amorphous HfO₂ with 6.7×10¹⁴ OH/cm², reaction RuCpEt(CO)2 → Ru(C5H5)(CO)2* + Et* (RuCpEt(CO)2 = dicarbonyl(cyclopentadienyl)(ethyl)ruthenium), 1.19 nm² periodic slab model by r2SCAN+rVV10 (remark: one patch of a glass that a learned potential made) → newly formed Ru-O bond length in the product 2.12 Å, newly formed C-Hf bond length in the product 2.33 Å
disordered RuO₂ layer on Ru(0001), with 3.8 OH per nm² (a model of ruthenium's native oxide), reaction OH* + AcOH → OAc* + H2O (AcOH = acetic acid), 1.57 nm² periodic slab model by r2SCAN+rVV10 (remark: one patch of a glass that a learned potential made; the path is probably at a poor site) → newly formed Ru-O bond length in the product 2.11 Å
amorphous SiO₂ with 4.1 Si-CH₃ groups/nm², reaction Ru(tmm)(CO)3 → Ru(tmm)(CO)2* + CO (Ru(tmm)(CO)3 = tricarbonyl(trimethylenemethane)ruthenium), 1.45 nm² periodic slab model by r2SCAN+rVV10 (remark: may include the release of crowding strain; one patch of a glass that a learned potential made; the slab may have a lower form) → newly formed Ru-O bond length in the product 2.35 Å